First-principles data

hybrid DFT (HSE06) gives Cs2ZnCl3F2 in Amm2 (remark: doubtful: the cell and its end members may not have kept one structure) an energy of mixing from Cs2ZnF5 and Cs2ZnCl5 in the P4/mmm structure of -19.96 meV/atom.